Rb9Mg3H14F [I4/mcm] by r2SCAN → bulk elastic modulus 15 GPa
Tc₂Si [I4/mmm] by r2SCAN → ρ 9.41 g/cc, signed distance to the hull of all other phases (positive above) -47 meV per atom, cohesive energy (E_coh) 6.16 eV/atom, density of states at the Fermi energy 0.46 per eV per atom